Calculations on the (100) surface of Ca2ZrO4 (space group Pbam) (8.5 Å film) with GGA-PBEsol yield an ionization potential (IP) of 5.65 eV.
With LDA, we obtain for an isolated sheet of In₃GaTe₂Se₂ (space group Pm, no. 6) (2L) (remark: doubtful) an ionization potential (IP) of 5.54 eV.